## Rh_3 cluster on a 1T-SnS2 monolayer, lowest form found, unreacted with the surface
r2SCAN+rVV10 results
remark: this method missed its lab check; rests on an intact structure that is metastable against reacting with the surface; the flat form isn't level
binding energy per atom relative to isolated adatoms (positive = bound): -0.50 eV
detachment energy of one atom to an isolated adatom: -0.40 eV
formation energy per atom with respect to bulk metal: 1.65 eV
per-atom atomisation energy of the adsorbed cluster into gas-phase atoms, leaving the clean slab: 4.14 eV

## 2-atom nickel cluster on the (110) surface of molybdenum, lowest form found, unreacted with the surface
RPBE results
remark: the same calculation in r2SCAN+rVV10 missed its lab check
binding energy per atom relative to isolated adatoms (positive = bound): 0.10 eV
detachment energy of one atom to an isolated adatom: 0.19 eV
formation energy per atom with respect to bulk metal: -0.06 eV
per-atom atomisation energy of the adsorbed cluster into gas-phase atoms, leaving the clean slab: 4.19 eV

## 3-atom Al nucleus on H-terminated Si(111) (1 H per top Si), lowest form found, unreacted with the surface
r2SCAN+rVV10 results
remark: this method missed its lab check; rests on an intact structure that is metastable against reacting with the surface
binding energy per atom relative to isolated adatoms (positive = bound): 0.75 eV
detachment energy of one atom to an isolated adatom: 1.24 eV
formation energy per atom with respect to bulk metal: 2.17 eV
per-atom atomisation energy of the adsorbed cluster into gas-phase atoms, leaving the clean slab: 1.57 eV

## Ir5 cluster adsorbed on clean TiN(100), lowest form found, unreacted with the surface
r2SCAN+rVV10 results
remark: this method missed its lab check; a larger cell may hold a lower, longer shape
binding energy per atom relative to isolated adatoms (positive = bound): 1.14 eV
detachment energy of one atom to an isolated adatom: 1.37 eV
formation energy per atom with respect to bulk metal: 1.77 eV
per-atom atomisation energy of the adsorbed cluster into gas-phase atoms, leaving the clean slab: 5.81 eV
E_3 + E_2 − EN (adsorbed clusters, N the total number of atoms): 2.29 eV